Calculated properties

## Ir(111)-(2×2) with 0.25 ML of O in fcc sites, C atom (in C5H5; bonded to H and 2 C, and to Ir of the surface; one of 5 alike) of the adsorbed product of the step RuCp2 → Ru(C5H5)* + C5H5*, coverage 0.98 per nm²
r2SCAN+rVV10 results
remark: the product may have lower forms
bond length C-H: 1.08 Å
shortest bond length C-C: 1.42 Å
longest bond length C-C: 1.49 Å
bond length C-Ir (to the surface): 2.22 Å
height above the adsorbate-free surface's top heavy atom: 0.9 Å

## 4H-GdAlO$_{3}$, stress-free
DFT-PBEsol results
remark: not checked against measurements; the 4H hexagonal cell's phonons weren't tested
energy relative to the perovskite phase: 553.5 meV per formula unit

## the reaction SiClI3* → SiClI2* + I* on Si-terminated hexagonal MoSi2(10-11)
r2SCAN+rVV10//rev-vdW-DF2 results
remark: not checked against measurements; the surface itself rearranges
reaction energy (each species adsorbed separately): -1.63 eV

## cubic InP (space group F-43m), substitutional Si on the In site at the In-core 30° Shockley partial, Burgers vector 1/6⟨112⟩, line along ⟨110⟩, glide plane (111), core structure: glide set, with its core atoms paired along the line, one defect per 16.7 Å of line
HSE06 on r2SCAN geometries results
remark: not checked against measurements
most stable charge state (at the core, Fermi level 65% of the way up the gap): 1 e
most stable charge state (in the bulk, Fermi level 65% of the way up the gap): 1 e

## β-phase Ga$_{2}$O$_{3}$ (C2/m) doped on O sites to Cl/(Cl + O) = 1.67 at.% (9.5×10²⁰ Cl atoms/cm³), periodic array of neutral dopants, site beside 3 Ga (1 of them tetrahedral), at the undoped r2SCAN lattice, no spin-orbit coupling
LAK on r2SCAN geometries results
remark: the same calculation in HSE06 missed its lab check
rise of the absorption edge (undoped host with as many electrons in rigid bands): 1.027 eV
optical effective mass (undoped host with as many electrons in rigid bands): 0.427 m_e
unscreened plasma energy (undoped host with as many electrons in rigid bands): 1.75 eV

## OH-terminated α-cristobalite SiO$_{2}$(101) bearing 4.9 single Si–OH groups per square nanometer, C atom (in C2H5S; bonded to 3 H and C) of the adsorbed product of the step OH* + EtSH → SEt* + H2O, coverage 0.61 per nm²
HSE06 ΔSCF on r2SCAN+rVV10 geometries results
remark: its lab check passed, but had no case like this; the product may have lower forms
core-level C 1s binding energy (from the vacuum level of the adsorbate-free surface, calibrated to one measured line): 290.43 eV

## wurtzite BeO doped with 16.7% Zn on the cation sites, stress-free, one quasi-random Be40Zn8O48 cell, single domain
r2SCAN+rVV10 results
remark: not checked against measurements
piezoelectric constant d33: 1.7 pm/V
piezoelectric constant d31: -0.9 pm/V
piezoelectric constant d15: -1.3 pm/V
piezoelectric constant d33,f of a clamped film (along c): 1.20 pm/V

## amorphous InGaZnO_x (In/Ga/Zn molar ratio 3/1/2), O atom (bonded to 2 In and 2 Zn; 3.32 Å from the defect) at an O vacancy holding one H (charge +1; as H on metal; the missing O was bonded to 3 In and 1 Ga; nearest metals In at 2.0 Å, In at 2.2 Å, In at 2.3 Å, Ga at 2.8 Å and Zn at 3.2 Å)
DFT-r2SCAN results
remark: such values missed their lab check; a learned potential made the glass; the sign means little, as η is near 1
quadrupole coupling C_Q of ¹⁷O: 2.58 MHz
field-gradient asymmetry η: 0.93

## interstitial H in amorphous Ga-Zn oxide (Ga:Zn = 5:1), 174-atom sample no. 3
HSE06 (relaxed in HSE06) results
remark: a learned potential made the glass; not checked against measurements; the RPA puts such levels lower in energy
transition level below conduction band (+1/-1, between each charge's most stable site, counting only the hydride at -1): -0.22 eV
transition level below conduction band (+1/-1, between each charge's most stable site): -0.22 eV

## gas-phase reaction V(NiPr2)4 → VH(NiPr2)3 + iPrN=CMe2
ωB97M(2)//PBE0-D3(BJ) results
remark: not checked against measurements
reaction enthalpy at 298 K: 103.6 kJ/mol

## Si + Hg system (two neutral atoms in free space), lowest electronic state found, relative to the separate atoms
scalar-relativistic Hartree-Fock results
remark: not checked against measurements
interaction energy (0.6 Å apart): 909.7 eV
interaction energy (0.7 Å apart): 546.5 eV
interaction energy (0.8 Å apart): 343.2 eV
interaction energy (0.9 Å apart): 216.0 eV
interaction energy (1 Å apart): 136.0 eV
interaction energy (1.1 Å apart): 86.60 eV

## gas-phase dissociation AlCl(SMe)⁻ → AlCl + SMe⁻
ωB97M-V//ωB97X-D3(BJ) results
remark: not checked against measurements
dissociation energy at 0 K: 1.98 eV

## wurtzite AlN (space group P6$_{3}$mc), H$_\text{i}$–Ti$_\text{Al}$ complex, charge 0, atom: N with 3 Al at 1.87 to 1.92 Å and 1 Ti at 1.94 Å, 1.9 Å from the defect
r2SCAN ΔSCF results
remark: such values missed their lab check
core-level N 1s binding-energy shift (relative to the perfect crystal): -0.10 eV
initial-state part of the N 1s shift (relative to the perfect crystal): 0.21 eV
final-state (screening) part of the N 1s shift (relative to the perfect crystal): -0.31 eV

## monoclinic HfO$_{2}$ (space group P2$_{1}$/c), V$_\text{Hf}$, net spin 0 μB at charge 0 and 1 μB at charge -1
HSE06 + one-dimensional multiphonon theory results
remark: a lower electronic state was found; the carrier changes its orbital on the way; one vibration describes it poorly; the host also self-traps holes; other routes probably dominate; such values missed their lab check badly, and real capture can be far faster
direct multiphonon capture cross-section at 300 K (hole capture at charge -1): 3.6e-15 cm²
direct multiphonon capture cross-section at 150 K (hole capture at charge -1): 4.6e-15 cm²
direct multiphonon capture cross-section at 450 K (hole capture at charge -1): 3.2e-15 cm²
direct multiphonon capture coefficient at 300 K (hole capture at charge -1): 2.4e-08 cm³/s
activation energy of the capture cross-section near 300 K (hole capture at charge -1): -0.01 eV

## tetragonal Hf$_{2}$Si (space group I4/mcm), Si$_\text{i}$
RPBE + transition-state theory with r2SCAN vibrations results
remark: the same calculation in r2SCAN missed its lab check on diffusion in compounds
log10 of the defect's own diffusion coefficient in cm²/s at 300 °C (along c): -6.6

## the gas-phase dissociative electron attachment e⁻ + H2CS → HCS⁻ + H
ωB97M-V//ωB97X-D3(BJ) results
remark: not checked against measurements
thermochemical threshold energy at 0 K: 3.01 eV